According to r²SCAN, a neutral iron-on-platinum antisite defect (site 1 of 4) in Fe2Pt9Zn (P4/mmm) (simulation box of 48 atoms) has a density of states within about 0.4 eV of the Fermi energy of 0.644 states/eV per atom, a spin polarization near E_F of -6.11 %, a total magnetic moment per cell of 42.01 μB and a maximum atom-resolved spin moment of 3.585 μB.
According to r²SCAN, a neutral arsenic self-interstitial in SrAuAs (P-6m2) (relative to the pure elements, supercell of 36 atoms) (remark: doubtful) has a formation enthalpy of 1.74 eV.
At the r²SCAN level, a neutral titanium vacancy (site 2 of 3) in Ti10Si7 (P-31m) (silicon-rich, 34 atoms/cell) shows a formation enthalpy of 1.77 eV.
According to r²SCAN, a neutral oxygen vacancy in CaCu3Sn4O12 (Im-3) (simulation box of 40 atoms) has a total magnetic moment per cell of 6 μB and a maximum atom-resolved spin moment of 0.674 μB.
According to PET-OMat-S (machine-learned potential), antimony at the germanium position (site 5 of 5) in Sn5Ge5Si6 (P3m1) (1-in-15 replacement) has a substitution energy of 0.37 eV.
At the optB86b-vdW level, Co5Pd3 (I4/mmm) shows a density of states within about 0.4 eV of the Fermi energy of 1.146 states/eV per atom, a spin polarization near E_F of -69.53 % and a maximum atom-resolved spin moment of 1.788 μB.
At the vdW-DF-C09 level, a neutral antimony vacancy (site 1 of 2) in Sr2Sb2O7 (strontium pyroantimonate) (Imma) (simulation box of 44 atoms) shows a total magnetic moment per cell of 5 μB and a maximum atom-resolved spin moment of 0.925 μB.
At the r2SCAN+SOC level, Sn substituting for Al (site 2 of 7) in WAl4 (Cm) (1 in 24) shows a density of states within about 0.4 eV of the Fermi energy of 0.248 states/eV per atom.
At the r2SCAN+D3(BJ) level, a neutral P vacancy (next to 4 B) in Al3B5N5P3 (P1) (32-atom cell) shows a total magnetic moment per cell of 1 μB and a maximum atom-resolved spin moment of 0.135 μB.
At the r²SCAN level, Sr3Ca3As4P2 (P-62m) shows a m_h* (harmonic average over directions) of 0.537 m0 and an enthalpy of mixing ΔH_mix from the P-62m end members Ca3As2P and Sr3As2P of 11.45 meV per atom.
At the WC level, a neutral barium vacancy (9-fold site) in Ba3Ti4O9 (R-3m) (simulation box of 32 atoms) shows a density of states within about 0.4 eV of the Fermi energy of 0.408 states/eV per atom, a spin polarization near E_F of 29.92 %, a total magnetic moment per cell of 3.961 μB and a maximum atom-resolved spin moment of 0.767 μB.
According to HSE, a neutral nickel-on-hafnium antisite defect in HfNi4Al3 (R-3m) (relative to the pure elements, supercell of 32 atoms) (remark: doubtful: it includes the strain energy of another functional's geometry) has a formation enthalpy of 1.11 eV.
At the HSE level, AgAsO3(110) (C2/m) (16.3-Å-thick slab) shows a calculated lowest direct bandgap of 2.168 eV.
According to optPBE-vdW, the (100) surface of SrCuZn3 (Cmcm) (12.0 Å film) (remark: doubtful: it includes the strain energy of another functional's geometry) has a surface energy γ of 0.83 J m⁻².
According to r²SCAN, germanium at the aluminum position in SrAl2Se4 (Cccm) (1-in-16 replacement) has a substitution energy of 2.81 eV.
At the MACE-MPA-0 (machine-learned potential) level, Co2Ni3Pt5Cu6 (P1) shows a Hill-averaged shear modulus G_H of 64.84 GPa, a Young's modulus (Voigt–Reuss–Hill average) of 173.5 GPa, a highest Γ-point phonon frequency of the simulation cell of 225.8 cm^-1, an enthalpy of mixing ΔH_mix from the Cm end members CoNi4Cu3 and CoPt4Cu3 of -14.76 meV per atom, a VRH Poisson's ratio of 0.338 and a longitudinal sound speed in the polycrystalline material of 4.490 km s⁻¹.